First-principles data

LaCeB8C4 in I4/mmm was studied in DFT-LDA, where its density of electronic states g(E) within roughly 0.4 eV on either side of the Fermi level equals 0.433 states/eV per atom.
Within DFT (PBE), Ba3Sc2S6 in I4/mmm is found to have a m_h* (harmonic average over directions) of 0.621 m₀, a Hill-averaged shear modulus G_H of 23.70 GPa, an E_VRH of 61.02 GPa, a C11 of 83.06 GPa and a C12 of 43.27 GPa.
CdZnTe2 in R3m (-2.25% biaxial strain parallel to (0001)) was studied in MACE-MPA-0 (machine-learned potential), where its strain energy equals 8.280 meV/atom and its mean in-plane stress σ_∥ (positive = tensile) equals -1.831 GPa.
Cd3SeTe2 in P3m1 was studied in PBE0@PBE, where its calculated band gap E_g equals 1.61 eV.